Computed values

Calculations on Sn3PtS6Te2 (space group Cm, No. 8) with B1WC yield a calculated width of the largest electronic gap close to E_F of 0.775 eV and a calculated electronic gap between occupied and empty levels of 0.775 eV.
Calculations on TiAg2Ga (space group P4/mmm) with PBEsol+DMFT yield a largest persistent d-electron local moment in the paramagnet of 0.615 μ_B, a maximum short-time (τ = 0) d-shell moment of 1.764 μ_B and a QP mass enhancement of 1.479.
With HSE06 hybrid DFT, we obtain for a (110)-oriented slab of CoPt5 (parent-cubic {100} orientation, thickness of about 8 Å, with replacement of the outermost cobalt by iridium) a net magnetic moment μ of 0.60 μ_B/atom.
With r2SCAN meta-GGA, we obtain for Ti2WSeTe5 (space group Cm, No. 8) a density of electronic states g(E) within roughly 0.4 eV on either side of the Fermi level of 0.685 states/eV per atom.
Calculations on a neutral Cu interstitial in NaLa2TlTe4 (space group P2/m) (32-atom cell, from the pure elements) with DFT (PBEsol) yield an E_f of 1.07 eV.
With HSE06 hybrid DFT, we obtain for the (0001) surface of Mg2In3 (space group R-3m) (12.2 Å film) (remark: doubtful: it includes the strain energy of another functional's geometry) a γ_surf of 0.53 J m-2.
Calculations on Sr substituting for Tm in TmH3 (space group P63/mmc) (1 in 6) with HISS (remark: doubtful) yield a density of electronic states g(E) within roughly 0.4 eV on either side of the Fermi level of 0.051 states/eV per atom.
Calculations on a (110) film of ZrTiCu (about 9 Å thick, with Li for the outermost Cu) with PBEsol+DMFT yield a largest persistent d-electron local moment in the paramagnet of 0.771 μ_B, a maximum short-time (τ = 0) d-shell moment of 1.828 μ_B and a QP mass enhancement of 1.372.